Computed values

At the r2SCAN+rVV10 level, the band of the bend of OH bonded to Si (the lower in wavenumber of 2 such; 2 modes per cell) at the reacting site after the step O-HfCl3* + N2H4 → O-HfCl2(NHNH2)* + HCl (earlier: HfCl4 binds at O-H and loses Cl as HCl) on α-cristobalite SiO2(101) with 4.9 single silanols per nm² (1.6 nm² cell) (remark: such values missed their lab check in r2SCAN+rVV10; the product may have lower forms; less sure, as it couples to atoms that were held) shows an ω_harm (lowest mode of the band) of 825 cm^-1, a harmonic vibrational frequency of the band's highest mode of 854 cm^-1, a ν̃_harm (E ⊥ surface) of 854 cm^-1 and a harmonic wavenumber ν̃ probed by an in-plane electric field of 826 cm^-1.

According to r2SCAN+rVV10, the band of the bend of OH bonded to Si (mixed with the motion of the slab's own bonds; 2 modes per cell) at the reacting site before the step O-H* + Hf(NEtMe)4 → O-Hf(NEtMe)3* + HNEtMe on 2×1-reconstructed (100) face of silicon with each row consisting of identically oriented OH–Si–Si–H dimers (simulation cell of 1.2 nm²) has an ω_harm (lowest mode of the band) of 889 cm^-1 and a harmonic vibrational frequency of the band's highest mode of 900 cm^-1.